Calculated properties

| Crystal | Space group | Case | Functional | Remark | Result |
|---|---|---|---|---|---|
| neutral pyridine loss from gaseous GeCl4(py) upon electron attachment to give GeCl4⁻ | - | py: pyridine | B2GP-PLYP-D3(BJ)//ωB97X-D3(BJ) | not checked against measurements | thermochemical threshold energy at 0 K -1.65 eV |
| vacancy–impurity complex Si_B–V_N in 2D h-BN (free-standing monolayer) | - | - | r2SCAN+rVV10+SOC | the conduction band edge is a weakly bound state; such values missed their lab check | transition level below conduction band (+2/+1) 6.79 eV; transition level below conduction band (+1/0) 4.58 eV; transition level below conduction band (0/-1) 0.95 eV |
| Ir | Fm-3m | Sn on Ir's site at the 1/2⟨110⟩ 60° dislocation, Burgers vector 1/2⟨110⟩, line along ⟨110⟩, glide plane (111), one defect per 8.1 Å of line | r2SCAN on PBEsol geometries | this method missed its lab check in other metals | binding energy to the dislocation (positive if they attract) 1.07 eV |
| gas-phase reaction Cu(EtCp)2 → Cu(EtCp) + EtCp | - | - | a collision-limit estimate on r2SCAN-D4//PBE0-D3(BJ) | not checked against measurements; the functionals disagree widely | log10 of an upper bound on the high-pressure rate constant in s⁻¹ (200 °C) -7.5; log10 of an upper bound on the high-pressure rate constant in s⁻¹ (300 °C) -2.7; log10 of an upper bound on the high-pressure rate constant in s⁻¹ (400 °C) 0.8 |
| methylated amorphous SiO2 with 2.8 Si-CH3/nm² and 1.4 OH/nm² (model of SiOCH) | - | reaction CH3O3S* + H2 → MeSO3H + H* at a full inhibitor layer of methanesulfonic acid (bound by MeSO3H + OH* → CH3SO3* + H2O; 0.7 per nm²), simulation cell cross-section 1.45 nm² | r2SCAN+rVV10 | one patch of a glass that a learned potential made; the slab may have a lower form | Bader charge of the reacting Si atom at the transition state 3.27 e |
| gaseous GeF2Br⁻ | - | singlet, anion of: bromodifluorogermyl radical | ωB97X-D3(BJ) | - | Ge-F distance (center to ligand) 1.807 Å; Ge-Br distance 2.508 Å; Br-Ge-F angle 96 degrees; F-Ge-F angle 95 degrees |
| reaction Ru(acac)* + O* → Ru* + CH3C(O)2CHC(CH3)O* on Ru(0001) | - | acac: acetylacetonate | RPBE//rev-vdW-DF2 | the saddle is only one stage's, and another may be higher; DFT didn't follow the whole path | activation barrier from the separately adsorbed reactants 2.29 eV |
| amorphous In-Ga-O with In:Ga = 1:2 | - | O atom (bonded to 3 Ga; 3.84 Å from the defect) at interstitial H (charge -1; as a hydroxyl; nearest metals In at 2.6 Å, In at 2.8 Å, Ga at 2.9 Å, Ga at 3.0 Å and Ga at 3.4 Å) | HSE06 on r2SCAN geometries | such values missed their lab check; a learned potential made the glass; metals trap two of the electrons, and in HSE06 such forms are almost never as stable as charge +1 | quadrupole coupling C_Q of ¹⁷O 5.69 MHz |
| gaseous InMePh | - | name: methyl(phenyl)indium | ωB97X-D3(BJ) | - | shortest In-C distance (center to ligand) 2.169 Å; longest In-C distance (center to ligand) 2.180 Å; C-In-C angle 115 degrees |
| clean Si(100)-p(2×2) surface with asymmetric dimers | - | I atom (in I3Ti; bonded to Ti) of reacted TiI4 (split into I3Ti (on Si) and I (on Si)), surface concentration Γ = 0.85 nm⁻² | r2SCAN+rVV10 | other products may be lower | bond length I-Ti 2.53 Å; height above the adsorbate-free surface's top heavy atom 2.7 Å |
| clean Mo(110) | - | reaction H2O → OH* + H* (dissociative adsorption), periodic surface cell, 1.12 nm² | r2SCAN+rVV10 | not checked against measurements | adsorption energy before reaction (negative if bound) -0.80 eV; reaction energy (from the separated reactants to the product) -2.36 eV |
| the reaction TiBr2* → TiBr* + Br* on Si-terminated C54-TiSi2(111) | - | - | RPBE//rev-vdW-DF2 | this method puts whole depositions too far uphill | reaction energy (each species adsorbed separately) 0.02 eV |